Computed values

monoclinic Ba$_2$Cu(AsO$_4$)$_2$ [C2/m] was studied in r²SCAN+U, where its volumetric mass density equals 4.56 g/cm³ and its energy relative to competing phases equals 3 meV atom⁻¹.

cubic CaIr$_2$O$_4$ [Fd$\bar{3}$m] was studied in r²SCAN, where its volumetric mass density equals 8.97 g/cm³, its energy relative to competing phases equals 196 meV atom⁻¹ and its cohesive energy equals 5.32 eV per atom.

monoclinic Ba$_{15}$V$_{32}$O$_{77}$(AsO$_3$)$_2$(SeO$_3$)$_{15}$ [Pm] was studied in r²SCAN, where its volumetric mass density equals 4.34 g/cm³ and its cohesive energy equals 5.35 eV per atom.

triclinic Ge$_2$W$_8$Se$_{13}$S$_{16}$ [P$\bar{1}$] was studied in r²SCAN+rVV10, where its volumetric mass density equals 6.11 g/cm³, its energy relative to competing phases equals 56 meV atom⁻¹ and its cohesive energy equals 4.65 eV per atom.

LiNbN2 [Pnma] was studied in r²SCAN, where its volumetric mass density equals 4.50 g/cm³, its energy relative to competing phases equals -46 meV atom⁻¹ and its cohesive energy equals 5.53 eV per atom.

Within HSEsol, tetragonal Cs$_{16}$Ag$_7$Bi$_8$IrBr$_{48}$ [I4/m] is found to have a volumetric mass density of 5.12 g/cm³.

Within r²SCAN, tetragonal Cu$_4$NiIn$_3$Te$_8$ [P$\bar{4}$] is found to have a volumetric mass density of 6.05 g/cm³, an energy relative to competing phases of 33 meV atom⁻¹, a cohesive energy of 3.13 eV per atom and a density of states at the Fermi level of 0.27 per eV per atom.

HfTi3N4 [P63/mmc] was studied in r²SCAN, where its volumetric mass density equals 7.80 g/cm³, its energy relative to competing phases equals 63 meV atom⁻¹, its cohesive energy equals 6.82 eV per atom and its density of states at the Fermi level equals 0.35 per eV per atom.